Computed values

CsRbSnI6 (F-43m) by mBJ (remark: doubtful) → hole conductivity effective mass (directional harmonic mean) 0.936 m₀
Al4In2PAs5 (Pm) by PBEsol → hole conductivity effective mass (directional harmonic mean) 0.192 m₀, mixing energy relative to In6PAs5 and Al6PAs5 in the Pm structure 11.51 meV atom⁻¹